Calculated properties

Formula	Space group	Functional	Remark	Result	experimental value
Magnéli phase W$_{10}$O$_{29}$	-	r2SCAN+U	-	formation energy -2.18 eV/atom	formation enthalpy -16200 kJ/mol for W20O58 (monoclinic)
MoMgF$_{6}$	R$\bar{3}$, #148	r²SCAN	the magnetic order is undecided	largest atomic moment 1.10 μB; magnetisation 0.22 T; lead of parallel spins over the best other order 1 meV per magnetic atom	-
Nd2NiSb4	P-4m2	r²SCAN	-	resistivity at 300 K 32.5 μΩ cm	-
MgNa$_{6}$O$_{4}$	P6$_{3}$mc, #186	r2SCAN+rVV10	-	volume 12.9 Å³/atom	-